The reaction MoCl5 → MoCl4* + Cl* at a full inhibitor layer of acetic acid (bound by AcOH + OH* → C2H3O2* + H2O; 6.7 per nm²), less one molecule per cell, on amorphous HfO₂ film surface with an areal OH density of 6.7/nm² (in-plane cell area 1.19 nm², pressure of the gas 10 Pa) was studied in transition-state theory on optB88-vdW//r²SCAN+rVV10 (remark: not checked against measurements; a higher saddle may lie on the way; an unconfirmed saddle; one patch of a glass that a learned potential made; with estimated vibrations), where its log10 k_fwd (k_fwd in s⁻¹, adsorbed reactant) at 400 °C equals -14.2.